DFT results

Q: What does GGA-PBEsol give for InGa3N4 (Cm)?
A: The longitudinal wave velocity of the polycrystalline aggregate is 6.695 km/s, the polycrystalline shear wave velocity is 3.701 km/s and the Debye temperature from elastic wave velocities is 531.1 K.